TeOF3(OH)2⁻ (aq), octahedral, S = 0 / ωB97M-V/SMD//B3LYP-D4 with 12 explicit outer waters / summed IAO partial charge of the outer waters -0.08 e
aqueous [PtCl3(OH)(H2O)2] complex, octahedral, S = 0 / ωB97M-V/SMD//B3LYP-D4 with 12 explicit outer waters / summed IAO partial charge of the outer waters 0.28 e
aqueous [Zr(NCS)(OH)3(H2O)2] complex, octahedral, singlet, ligand bound by 1 N; ligand, in any protonation state: thiocyanate / ωB97M-V/SMD//B3LYP-D4 with 12 explicit outer waters / summed IAO partial charge of the outer waters 0.19 e
[Fe(C2H3O2)2(H2O)4]⁺ cation in water, octahedral, sextet, ligand bound by 2 carboxyl O; ligand, in any protonation state: acetate / ωB97M-V/SMD//B3LYP-D4 with 12 explicit outer waters / summed IAO partial charge of the outer waters 0.34 e
PbCl4²⁻ (aq), seesaw, S = 0 / ωB97M-V/SMD//B3LYP-D4 with 12 explicit outer waters (remark: a species may have a lower form) / summed IAO partial charge of the outer waters -0.45 e
AuBr4⁻ (aq), square-planar geometry, singlet state / ωB97M-V/SMD//B3LYP-D4 with 12 explicit outer waters / summed IAO partial charge of the outer waters -0.13 e
aqueous [Ba(C3H2O4)(H2O)6] complex, dodecahedral, singlet, ligand bound by 2 carboxyl O; ligand, in any protonation state: malonate / ωB97M-V/SMD//B3LYP-D4 with 12 explicit outer waters / summed IAO partial charge of the outer waters -0.12 e
Cu(C3H3N2)2⁻ (aq), linear, singlet, ligand bound by 2 ring N; ligand, in any protonation state: pyrazole / ωB97M-V/SMD//B3LYP-D4 with 12 explicit outer waters / summed IAO partial charge of the outer waters -0.34 e
Ti(C3H2O4)(OH)3(H2O)⁻ (aq), octahedral, singlet, ligand bound by 2 carboxyl O; ligand, in any protonation state: malonate / ωB97M-V/SMD//B3LYP-D4 with 12 explicit outer waters / summed IAO partial charge of the outer waters -0.23 e
aqueous [LaF6(H2O)]³⁻, capped trigonal prismatic, singlet / ωB97M-V/SMD//B3LYP-D4 with 12 explicit outer waters / summed IAO partial charge of the outer waters -0.71 e
[Ga(C3H5O3)(H2O)4]²⁺ in aqueous solution, octahedral, singlet, ligand bound by 1 alcohol OH and 1 carboxyl O, protonated at coordinated alcohol O; ligand, in any protonation state: L-lactate / ωB97M-V/SMD//B3LYP-D4 with 12 explicit outer waters / summed IAO partial charge of the outer waters 0.69 e
aqueous [In(C2H2O2S)(H2O)4]⁺, octahedral, singlet, ligand bound by 1 carboxyl O and 1 thiol S; ligand, in any protonation state: thioglycolate / ωB97M-V/SMD//B3LYP-D4 with 12 explicit outer waters / summed IAO partial charge of the outer waters 0.49 e
aqueous [Ru(NH3)(OH)4(H2O)] complex, S = 1 state in an octahedral environment / ωB97M-V/SMD//B3LYP-D4 with 12 explicit outer waters / summed IAO partial charge of the outer waters -0.13 e
aqueous [Hg(C2H3O2)(H2O)3]⁺, tetrahedral, singlet, ligand bound by 1 carboxyl O; ligand, in any protonation state: acetate / ωB97M-V/SMD//B3LYP-D4 with 12 explicit outer waters (remark: a structure keeps a stray imaginary mode) / summed IAO partial charge of the outer waters 0.28 e
[In(C2H7NO)(OH)(H2O)3]²⁺ in aqueous solution, octahedral, singlet, ligand bound by 1 alcohol OH and 1 amine N, protonated at coordinated alcohol O; ligand, in any protonation state: ethanolamine / ωB97M-V/SMD//B3LYP-D4 with 12 explicit outer waters (remark: a species may have a lower form) / summed IAO partial charge of the outer waters 0.46 e
aqueous species YF6³⁻, octahedral, S = 0 / ωB97M-V/SMD//B3LYP-D4 with 12 explicit outer waters / summed IAO partial charge of the outer waters -0.75 e
[Fe(C2H7NO)(H2O)4]²⁺ in aqueous solution, octahedral, quintet, ligand bound by 1 alcohol OH and 1 amine N, protonated at coordinated alcohol O; ligand, in any protonation state: ethanolamine / ωB97M-V/SMD//B3LYP-D4 with 12 explicit outer waters / summed IAO partial charge of the outer waters 0.52 e
aqueous [B(C2H3O2)(OH)2] complex, trigonal planar, singlet, ligand bound by 1 carboxyl O; ligand, in any protonation state: acetate / ωB97M-V/SMD//B3LYP-D4 with 12 explicit outer waters / summed IAO partial charge of the outer waters 0.00 e
MoO3(C2H4O2)(H2O)²⁻ (aq), octahedral, singlet, ligand bound by 2 alcohol O; ligand, in any protonation state: ethylene glycol / ωB97M-V/SMD//B3LYP-D4 with 12 explicit outer waters / summed IAO partial charge of the outer waters -0.55 e
aqueous [CeF2(OH)(H2O)3] complex, six-coordinate octahedral, total spin 1/2 / ωB97M-V/SMD//B3LYP-D4 with 12 explicit outer waters / summed IAO partial charge of the outer waters -0.08 e
aqueous [Cd(C3H4N2)(OH)(H2O)4]⁺, octahedral, singlet, ligand bound by 1 ring N, protonated at ring N; ligand, in any protonation state: imidazole / ωB97M-V/SMD//B3LYP-D4 with 12 explicit outer waters / summed IAO partial charge of the outer waters 0.08 e
aqueous [Ag(NH3)3]⁺, T-shaped, singlet / ωB97M-V/SMD//B3LYP-D4 with 12 explicit outer waters / summed IAO partial charge of the outer waters 0.15 e
[Ti(C2O4)(OH)(H2O)3]⁺ cation in water, octahedral, singlet, ligand bound by 2 carboxyl O; ligand, in any protonation state: oxalate / ωB97M-V/SMD//B3LYP-D4 with 12 explicit outer waters / summed IAO partial charge of the outer waters 0.67 e
[In(C2O4)(H2O)4]⁺ cation in water, octahedral, singlet, ligand bound by 2 carboxyl O; ligand, in any protonation state: oxalate / ωB97M-V/SMD//B3LYP-D4 with 12 explicit outer waters / summed IAO partial charge of the outer waters 0.49 e